Computed values

Formula & Space group & System & Method & Surface energy [J/m2] \\
\hline
L12 Ni$_3$Ge(110) slab & Pm$\bar{3}$m & - & r2SCAN meta-GGA & 2.15 \\
La$_4$Ge$_2$Bi(321) slab & I$\bar{4}$2d & - & r²SCAN+rVV10 & 1.02 \\
magnesium gallium germanide (Mg$_6$GaGe$_2$) & P$\bar{6}$2m & (11$\bar{2}$2)-oriented surface & r2SCAN meta-GGA & 0.79 \\
tantalum sulfide (Ta$_6$S) & C2/c & (001)-oriented surface & r2SCAN meta-GGA & 1.92 \\
Cu$_2$GeTe$_2$Se(010) slab & Imm2 & - & r²SCAN+rVV10 & 0.45 \\
potassium calcium iodide (KCaI$_3$) & Cmcm & (010)-oriented surface & r2SCAN meta-GGA & 0.17 \\
hafnium zirconium tantalum oxide (Hf$_{14}$ZrTaO$_{32}$) & P1 & (001)-oriented surface & r2SCAN meta-GGA & 1.61 \\
Co3Sn2 & R-3m & (0001) surface & r2SCAN meta-GGA & 0.91 \\